At the r²SCAN level, substitutional Ta on the W site in amorphous Ni55W45 (average over sites) (remark: this method missed its lab check; a learned potential made the glass; only 1 site gave a value; sites were chosen for an easy hop of the host's atom) shows an activation energy of the vacancy hop relative to that of W itself (difference in barriers minus vacancy binding) of -0.43 eV.